Crystal, System, Functional, Remark, Zinc-67 quadrupolar coupling C_Q [MHz]
a-GaZnO (Ga:Zn = 1:1), "Zn atom (bonded to 4 O; 3.28 Å from the defect) at an O vacancy (charge 0; the missing O was bonded to 2 Ga and 1 Zn; nearest metals Ga at 1.4 Å, Zn at 1.8 Å, Ga at 2.0 Å, Zn at 3.1 Å and Zn at 3.2 Å)", HSE06 on r2SCAN geometries, such values missed their lab check; a learned potential made the glass, -28.5
amorphous Ga-Zn oxide (Ga:Zn = 1:5), "Zn atom (bonded to 4 O at 1.94 to 2.02 Å) (the lower in coupling of 2 such), defect-free, quenched sample 6", LAK on r2SCAN geometries, such values missed their lab check; a learned potential made the glass, 10.7
a-InZnO (In:Zn = 1:5), "Zn atom (bonded to 4 O at 1.93 to 2.04 Å) (the lower in coupling of 2 such), defect-free, melt-quenched sample 6", LAK on r2SCAN geometries, such values missed their lab check; a learned potential made the glass, -20.8
a-InZnO (In:Zn = 1:2), "Zn atom (bonded to 5 O at 1.99 to 2.43 Å), defect-free, melt-quenched sample 7", r2SCAN with semicore states, such values missed their lab check; a learned potential made the glass, 19.9